{"compound": "Ti2Pt3", "space_group": "Cmcm", "system": "(001) surface, 6.9 Å film", "method": "HSE06", "work function [eV]": 4.4}
{"compound": "TbB12", "space_group": "Fm-3m", "system": "(001) surface, 7.4 Å film", "measured": "TbB12 (phase not stated): work function = 4.5 eV (compact sample, effective value at 1900 K, thermionic emission)", "method": "HSE06", "work function [eV]": 5.2}
{"compound": "monoclinic NbWS3Se", "space_group": "Pm, #6", "system": "free-standing 2D crystal, 1-layer-thick film", "method": "r2SCAN+rVV10", "remark": "doubtful", "work function [eV]": 5.8}
{"compound": "hexagonal FeCoPt intermetallic", "space_group": "P-6m2, #187", "system": "(11-20) surface plane, film thickness 10.2 Å", "method": "SCAN+rVV10", "work function [eV]": 4.9}